DFT results

Within PBE+D3, Be₄TeSe₃ (space group P-43m, #215) (remark: doubtful: it includes the strain energy of another functional's geometry) is found to have an energy of mixing ΔE_mix (reference states: BeTe and BeSe, both in space group F-43m) of 26.14 meV atom⁻¹.